DFT results

single Mo adatom on monolayer MoS2 under 3% of biaxial tension | r2SCAN+rVV10 | nearest S neighbor distance in the transition-state geometry of the most favorable hop: 2.48 angstrom | saddle-point height over the outermost atom of the clean surface, lowest-energy hopping path: 1.83 angstrom | Bader charge at the saddle point of the lowest-barrier hop: 0.69 e | absolute Hirshfeld spin moment of the adatom at the saddle point of the easiest hop: 4.50 μB